Computed values

the gas-phase dissociation OsO2F → OsO2 + F was studied in PBE0-D3(BJ)//ωB97X-D3(BJ) (remark: not checked against measurements), where its bond dissociation energy (BDE) at 0 K equals 4.95 eV.
Within LAK on r²SCAN geometries, a Ga atom (bonded to 5 O at 1.82 to 2.13 Å) in underdense amorphous InGaZnO4 of density 5.53 g/cm³ (defect-free, melt-quenched sample 6) (remark: such values missed their lab check; a learned potential made the glass; the sign means little, as η is near 1) is found to have a ⁷¹Ga quadrupole coupling constant (C_Q) of -21.2 MHz.
Ca/Ti co-substituted wurtzite AlN with cation-site fractions of 25% Ca and 25% Ti (cell and ions relaxed to zero stress, single Al24Ca12Ti12N48 SQS cell) was studied in DFT-PBEsol (remark: the same calculation in r2SCAN+rVV10 missed its lab check), where its ion-clamped dielectric constant perpendicular to c equals 6.01 and its electronic dielectric constant along [0001] equals 6.18.
Within transition-state theory with Eckart tunneling on ωB97M-V//ωB97X-D3(BJ), the gas-phase reaction Si(CH3)3(NHSi(CH3)3) + HOSiH2OSiH2OH → Si(CH3)3(OSiH2OSiH2OH) + Si(CH3)3(NH2) (path: proton relay through the neighboring OH; second reactant: a molecular model of a pair of neighbouring silanols; surface modeled: silica) (remark: not checked against measurements; the direct proton transfer may be lower; part of the path wasn't followed, so the barrier may be higher) is found to have a log10 of the high-pressure-limit rate constant (cm³ molecule⁻¹ s⁻¹) at 100 °C of -27.0, a log10 of the high-pressure-limit rate constant (cm³ molecule⁻¹ s⁻¹) at 200 °C of -25.2, a log10 of the high-pressure-limit rate constant (cm³ molecule⁻¹ s⁻¹) at 300 °C of -24.0 and a log10 of the high-pressure-limit rate constant (cm³ molecule⁻¹ s⁻¹) at 400 °C of -23.1.
Within CCSD(T)//ωB97X-D3(BJ), gas-phase negative ion formation via e⁻ + InF2Br → InF2 + Br⁻ (remark: not checked against measurements) is found to have a 0 K thermochemical threshold energy of -0.11 eV.
The vacancy–H complex (V_In–H_i) in bixbyite indium(III) oxide in Ia-3 (charge state -2, C1 symmetry) was studied in HSE06 at r²SCAN's lattice, where its d(H–O) at the defect equals 0.983 Å and its d(H···O) from the defect H to the closest acceptor it faces equals 1.962 Å.
Interstitial F in Dy2O3 in Ia-3 was studied in DD-RSH-CAM (remark: a lower state may be missing; a charge may not be stable; the host's gap may be too wide; this method missed its lab check; 4f levels left out), where its (+/0) donor level above the valence band equals 0.10 eV and its (+/0) donor level below the conduction band equals 6.64 eV.
Within PBEsol on HSE06 geometries, interstitial Co in 4H-silicon carbide (4H polytype, charge 0, spin 1/2, about Cs symmetry, nucleus: Co with 4 C at 1.94 to 2.03 Å and 6 Si at 2.20 to 2.32 Å, part of the defect and with the most spin) (remark: transition-metal guests' couplings missed their lab check; this charge is never the stable one; the orbital term is left out, and may be large) is found to have an isotropic HFC a_iso for cobalt-59 of -78.8 MHz and an anisotropic ⁵⁹Co hyperfine parameter b (A∥ = a + 2b) of -89.7 MHz.
The B–vacancy complex (B_Si–V_N) in β-silicon nitride (charge -1, spin 1/2, on the N site with 3 Si at a mean 1.73 Å, about Cs symmetry, nucleus: N with 3 Si at 1.73 to 1.74 Å, 4.3 Å from the atom with the most spin, mean of 2 alike) was studied in r²SCAN on HSE06 geometries (remark: this charge is never the stable one), where its ¹⁴N quadrupole coupling constant e²qQ/h equals -2.27 MHz and its atomic spin population (Voronoi partitioning) equals 0.006 electrons.
Within scalar-relativistic ωB97M-V, a pair of neutral Cu and Sr atoms in vacuum (lowest electronic state found, head-on collision, vs. center-of-mass energy) (remark: not checked against measurements) is found to have a r_min(E = 1 eV) of 2.038 Å, a r_min(E = 3 eV) of 1.845 Å, a r_min(E = 10 eV) of 1.564 Å, a r_min(E = 30 eV) of 1.303 Å, a r_min(E = 100 eV) of 1.030 Å and a r_min(E = 300 eV) of 0.807 Å.
an intermediate of the gas-phase ligand exchange Ir(EtCp)(chd) + AlH3 → IrH(chd) + AlH2(EtCp) (singlet, with both the old and the new bonds; chd: 1,3-cyclohexadiene) was studied in ωB97X-D3(BJ), where its Al–C distance (bond formed in the reaction) equals 2.00 Å and its bond order (Mayer) of the Al–C bond formed on going from reactants to products equals 1.12.
Within ωB97X-D3(BJ), gaseous SiMe(NH2)3⁺ (doublet, cation of: triamino(methyl)silane) is found to have a widest N–Si–N angle of 112 °.